DFT results

Cd2Hg2SSe3 [P3m1], (11-20)-oriented surface, 8.6 Å slab | HISS | conduction band minimum below the vacuum level 4.27 eV
YPd5Si [P4/mmm], neutral Pd vacancy (V_Pd) (11-fold site), relative to the pure elements, supercell of 28 atoms | HSE06 hybrid DFT (remark: doubtful: it includes the strain energy of another functional's geometry) | E_form 2.18 eV
Pb3SnO6 [R-3] | B1WC | calculated largest Eg near the Fermi energy 1.771 eV | calculated ε(lowest unoccupied) − ε(highest occupied) 1.771 eV
CaY4Pt5 [P4/mmm] | DFT (PBEsol) | lowest zone-center optical phonon frequency (negative if imaginary) 32.96 cm-1
Al5Se8, (001) film, about 10 Å thick, with S for the outermost Se | HSE06 hybrid DFT | average DOS within approximately ±0.2 eV of the Fermi level 0.176 states/eV per atom
Y4CuSeS2 [P2/m], Ta incorporated on the Y sublattice (Ta_Y) (next to 2 Cu, 3 S and 1 Se), substituted fraction x = 1/16 | HSE06 hybrid DFT | energy of substitution 3.04 eV
SnGe3 [R-3], (10-10) surface, 9.0 Å film | BLYP | calculated band gap 0.00 eV
Y2OS2 [P21/c], (001)-oriented surface, 6.7 Å slab | DFT-LDA | calculated lowest direct band-gap energy E_dir 2.333 eV